{"formula": "ordered InAs₀.₈Sb₀.₂", "sg": "I4̄m2", "case": "+1.6% uniaxial strain along [001]", "xc": "PBEsol", "strain energy [meV atom⁻¹]": 1.059, "uniaxial stress (tension positive) [GPa]": 0.735}
{"formula": "ordered Sc₀.₅In₀.₅N", "sg": "R3m", "case": "-1% biaxial strain in the (0001) plane", "xc": "PET-MAD-S 1.6+D3(BJ) (machine-learned potential)", "remark": "without LO-TO splitting", "highest optical phonon frequency at Γ [cm^-1]": 593}
{"formula": "Ca₃PN₃", "sg": "P4/mmm", "xc": "HSEsol", "V/N [Å3/atom]": 15.0}
{"formula": "ZnRh₂Pt", "sg": "Cmmm", "xc": "HSE06", "remark": "without LO-TO splitting", "highest optical phonon frequency at Γ [cm^-1]": 236}
{"formula": "calcium zirconium oxide", "sg": "R3̄", "xc": "r2SCAN+rVV10", "remark": "doubtful", "hole conductivity effective mass (directional harmonic mean) [mₑ]": 2.468}
{"formula": "fcc copper", "xc": "HSE06", "mean density of states in a window of roughly ±0.2 eV centred on E_F [states/eV per atom]": 0.224, "mean carrier speed at the Fermi energy [10⁵ m/s]": 14.52}
{"formula": "AlInBSb₃", "sg": "Pmn2₁", "xc": "r2SCAN", "bulk elastic modulus [GPa]": 59}
{"formula": "Zn₂CdMg₂Se₅", "sg": "R3m", "case": "+1.5% biaxial strain in the (0001) plane, other dimensions held", "xc": "r2SCAN", "lowest zone-centre optic mode frequency (negative when imaginary) [cm^-1]": 32.86, "average ε_∞": 5.519, "static refractive index n(0) averaged over directions": 2.349}
{"formula": "zinc(II) oxide", "sg": "P6₃mc", "case": "-1% biaxial strain in the (11-20) plane", "xc": "HSE06", "remark": "without LO-TO splitting", "highest optical phonon frequency at Γ [cm^-1]": 584}
{"formula": "BaKSeBr", "sg": "P4/mmm", "xc": "r2SCAN", "V/N [Å3/atom]": 36.2}
{"formula": "ZrGd₃O", "sg": "P4̄m2", "xc": "PBEsol", "calculated VBM–CBM gap [eV]": 0.00}
{"formula": "CuZrSi₂", "sg": "P4/nmm", "xc": "r2SCAN", "density ρ [g/cm³]": 5.661, "mean nearest-neighbor separation [Å]": 2.534, "cell parameter a [Å]": 3.691, "lattice constant c [Å]": 9.085, "d_avg (Si site to first-shell neighbours) [Å]": 2.606}
{"formula": "SrNa₂SbH", "sg": "P4/mmm", "xc": "vdW-DF2", "lowest zone-centre optic mode frequency (negative when imaginary) [cm^-1]": 53.55}
{"formula": "Ga₃La₂Ca", "sg": "P4/mmm", "xc": "sX-LDA", "calculated VBM–CBM gap [eV]": 0.00}
{"formula": "Cu₄Ru", "sg": "R3̄m", "xc": "MACE-MPA-0 (machine-learned potential)", "lowest zone-centre optic mode frequency (negative when imaginary) [cm^-1]": 64.55}
{"formula": "Al₂Ga₃AsSb₄", "sg": "R3m", "case": "-0.8% uniaxial strain along [0001]", "xc": "PBEsol", "mean density of states in a window of roughly ±0.2 eV centred on E_F [states/eV per atom]": 0.044, "strain energy [meV atom⁻¹]": 0.541, "uniaxial stress (tension positive) [GPa]": -0.772}